Calculated properties

We ran r2SCAN+rVV10 on a surface F atom (bonded to Al; level with the adsorbate-free surface's top heavy atom; one of 5 alike) beside reacted AlCl3 (split into AlCl2 (on Al and F) and Cl (on Al)) on F/AlN(0001) at θ = 0.75 F per surface Al (surface concentration Γ = 1.00 nm⁻²) (remark: the slab has an unscreened polarization field; other products may be lower) and found that its bond length F-Al is 1.65 Å.
When an F atom (bonded to Al; one of 3 alike) of gaseous aluminium trifluoride (AlF3) (gas phase, single molecule) is calculated with r2SCAN+rVV10, the bond length F-Al is 1.63 Å.
When a surface F atom (bonded to Al; 1.5 Å below the surface's top heavy atom) of amorphous Al₂O₃ surface at a coverage of 7.2 F atoms per nm² is calculated with r2SCAN+rVV10 (remark: one small patch, and a learned potential made the glass; the surface is metastable, as it has a lower form), the bond length F-Al is 1.63 Å.
We ran r2SCAN+rVV10 on an F atom (bonded to Al and Ru of the surface; one of 2 alike) of reacted F2 (split into 2 × F (on Al and Ru)) on clean RuAl(110) slab (surface concentration Γ = 1.00 nm⁻²) (remark: other products may be lower) and found that its bond length F-Al (to the surface) is 1.76 Å, its bond length F-Ru (to the surface) is 2.31 Å and its height above the adsorbate-free surface's top heavy atom is 1.5 Å.
We ran r2SCAN+rVV10 on an F atom (bonded to Al, and to Cu of the surface) of intact adsorbed AlMe2F on bare Cu(111) (coverage 1.14 per nm²) and found that its bond length F-Al is 1.73 Å, its bond length F-Cu (to the surface) is 2.17 Å and its height above the adsorbate-free surface's top heavy atom is 2.2 Å.